First-principles data

Formula	Symmetry	System	Theory	Result
WZrC2	P-6m2, hexagonal	biaxially strained by +2.4% in the (0001) plane, cell otherwise fixed	GGA-PBEsol	average nearest-neighbor distance 2.262 Å; minimum distance from Zr to its nearest neighbors 2.392 Å; largest Zr–ligand distance in the first coordination shell 2.392 Å
In2AlN3	P-3m1, trigonal	in the unit cell of AlSc2N3	GGA-PBE	average nearest-neighbor distance 2.157 Å; average In-site bond length (6 nearest neighbors) 2.248 Å
ordered WS0.75Se1.25	Pm, monoclinic	[010], [001] shear strain component = +1.2%	PBE+D3(BJ)	average nearest-neighbor distance 2.460 Å; minimum distance from S to its nearest neighbors 2.404 Å; largest S–ligand distance in the first coordination shell 2.417 Å
ordered Hf0.5Zr0.5O2	Pmmn, orthorhombic	+1.6% strain along [001], no Poisson relaxation	GGA-PBE	average nearest-neighbor distance 2.067 Å; minimum distance from Zr to its nearest neighbors 2.071 Å; largest Zr–ligand distance in the first coordination shell 2.072 Å